r²SCAN run on aluminum monosulfide (AlS) (No. 12) finished: ΔHf = -0.98 eV/atom
r²SCAN run on SnTa2MoSe3S3 (No. 156) finished: ΔHf = -0.92 eV/atom
r2SCAN+rVV10 run on SiBCP (No. 160) finished: ΔHf = -0.29 eV/atom
r²SCAN run on YSc2Ti3B12 (No. 183) finished: ΔHf = -0.95 eV/atom
r²SCAN run on rubidium tellurite (Rb2TeO3) (No. 147) finished: ΔHf = -1.61 eV/atom
r²SCAN run on CuBSeS (No. 9) finished: ΔHf = -0.31 eV/atom
HSE run on MgBe2Cl6 (Pbcn) finished: ΔHf = -1.63 eV/atom
r²SCAN run on AcCd2 (No. 191) finished: ΔHf = -0.38 eV/atom
r2SCANh run on lithium perrhenate (LiReO4) (No. 88) finished: ΔHf = -1.89 eV/atom; vs experiment: LiReO4 (phase not stated): formation enthalpy -253.4 kcal/mol (298 K)
r²SCAN run on silver tetraiodozincate (Ag2ZnI4) (No. 82) finished: ΔHf = -0.48 eV/atom
optB86b-vdW run on sulfur (S) (No. 154) finished: ΔHf = 0.02 eV/atom; vs experiment: S (β (monoclinic), P21/c): formation enthalpy 0.3 kJ/mol
HSE run on Be2Si7S16 (No. 121) finished: ΔHf = -0.79 eV/atom